Calculations on Ti6BiSb in P-6m2 with SevenNet-l3i5 (machine-learned potential) yield an E<sub>form</sub> of -0.3 eV per atom.
Calculations on Sn6N in P-31c with rev-vdW-DF2 yield an E<sub>form</sub> of 0.2 eV per atom.
With SevenNet-0 (machine-learned potential), we obtain for PbTiO2S in Pmm2 (remark: doubtful: it relaxed to a cell whose proportions differ from the given one's by over 8%) an E<sub>form</sub> of -1.8 eV per atom.
Calculations on LiNiAl<sub>2</sub> in Fm-3m, no. 225 with PET-OMat-S (machine-learned potential) yield an E<sub>form</sub> of -0.5 eV per atom.
With r²SCAN, we obtain for TiTaSi<sub>4</sub> in Amm2, no. 38 (remark: doubtful: it includes the strain energy of another functional's geometry) an E<sub>form</sub> of -0.4 eV per atom.
As measured, ZrSiO4 (tetragonal, I41/amd) has a formation enthalpy of -486.4 kcal/mol (298 K). Calculations on ZrSiO<sub>4</sub> in P4/mmm, no. 123 with GGA-PBE yield an E<sub>form</sub> of -2.2 eV per atom.
With GGA-PBE, we obtain for TiSi<sub>3</sub>Ge<sub>4</sub> in P-43m, no. 215 an E<sub>form</sub> of 0.2 eV per atom.
With GGA-PBEsol, we obtain for CdSnCu<sub>2</sub>O<sub>4</sub> in Imm2, no. 44 (remark: not the ground state) an E<sub>form</sub> of -0.7 eV per atom.
Calculations on Ba<sub>6</sub>GeN<sub>2</sub>Te in P-6m2, no. 187 with MACE-MPA-0 (machine-learned potential) yield an E<sub>form</sub> of -0.7 eV per atom.
With GGA-PBE, we obtain for Hg<sub>3</sub>STe<sub>2</sub> in I-4m2, no. 119 (remark: doubtful) an E<sub>form</sub> of -0.1 eV per atom.
With GGA-PBE, we obtain for MoZrCrN<sub>3</sub> in P3m1, no. 156 (remark: not the ground state) an E<sub>form</sub> of -0.7 eV per atom.
Calculations on a sheet of GeInSbTe4 with DFT-LDA (remark: doubtful: it includes the strain energy of another functional's geometry) yield an E<sub>form</sub> of -0.1 eV per atom.
Calculations on Ir<sub>2</sub>AgCuAl<sub>12</sub> in P3m1, no. 156 with PET-MAD-S 1.6 (machine-learned potential) yield an E<sub>form</sub> of -0.3 eV per atom.
With GGA-PBEsol, we obtain for Co3NiSiPb in P3m1 an E<sub>form</sub> of 0.0 eV per atom.
With GGA-PBEsol, we obtain for ThCr2Si2-type LaPd<sub>2</sub>As<sub>2</sub> an E<sub>form</sub> of -0.9 eV per atom.
Calculations on Sr<sub>3</sub>HfZr<sub>2</sub>O<sub>9</sub> in P4/mmm, no. 123 with revTPSS (remark: doubtful: it includes the strain energy of another functional's geometry) yield an E<sub>form</sub> of -3.3 eV per atom.